1. Ge–O bond scission in Ge(OH)3-OGe(OH)3, a molecular model of GeO2, via acidic hydrolysis with H3O⁺ in water, 1 M etchant, 6 more waters treated explicitly, associative channel: ωB97M-V/C-PCM//B3LYP-D4 (remark: this method missed its lab check; probably too high, as the hydronium must stay beside the bond) Gibbs free energy change for forming the third intermediate (adduct) from the isolated reactants at 25 °C 51.1 kJ/mol, fourth transition-state free energy with respect to infinitely separated reactants (germanium–oxygen bond cleavage, 25 °C) 46.4 kJ/mol, G(product complex) − G(separated reactants) at 25 °C 27.0 kJ/mol
2. aqueous cleavage of the Si-N bond of Si(OPO(OH)2)(OH)2-NHSiH3 (a cluster model of nitride in phosphoric acid) by HF with H3PO4, reactants plus 3 explicit H2O, preformed etchant complex conc. 1 M, associative mechanism: ωB97M-V/C-PCM//B3LYP-D4 (remark: this method missed its lab check) Gibbs free energy change for forming the third intermediate (adduct) from the isolated reactants at 25 °C -34.6 kJ/mol, fourth transition-state free energy with respect to infinitely separated reactants (silicon–nitrogen bond cleavage, 25 °C) 8.2 kJ/mol, G(product complex) − G(separated reactants) at 25 °C -88.0 kJ/mol
3. HF2⁻-mediated In–O bond scission in the In2O3 model cluster InCl2(H2O)-OIn(OH)2(H2O) in water, 3 added explicit waters, c(etchant) = 1 mol/L, via initial addition of the new group to the metal: ωB97M-V/SMD//B3LYP-D4 (remark: this method missed its lab check; includes the metal's uptake of water; the metal may hold too few waters; forms with a further bridge, which can be much lower, were left out) free energy of intermediate 3 with respect to the isolated reactants at 25 °C (bond not yet cleaved, metal bearing a new group other than water) -48.2 kJ/mol, ΔG‡ of TS4 measured from the separated reactants at 25 °C (In–O scission and H transfer) -44.3 kJ/mol, G(product complex) − G(separated reactants) at 25 °C -54.3 kJ/mol
4. the aqueous cleavage of the Si-N bond of Si(NH2)2-NH in the ring Si(NH2)2NH(SiH2NH)3 (a cluster model of silicon nitride) by water (helped by H3PO4), 3 further explicit waters, etchant at 1 mol/L, associative path: ωB97M-V/SMD//B3LYP-D4 (remark: this method missed its lab check) Gibbs free energy change for forming the third intermediate (adduct) from the isolated reactants at 25 °C -17.9 kJ/mol, ΔG(separated reactants → adduct Int4) at 25 °C -26.3 kJ/mol, Gibbs energy change from the separated reactants to the fifth transition state (Si–O bond rupture) at 25 °C 3.6 kJ/mol, relative Gibbs energy of intermediate 5 (adduct, 25 °C, separated reactants = 0) -52.1 kJ/mol, Gibbs energy of the sixth transition state relative to the separated reactants, H transfer, 25 °C -24.2 kJ/mol, Gibbs free energy of intermediate 6 (adduct) relative to the separated reactants at 25 °C -30.7 kJ/mol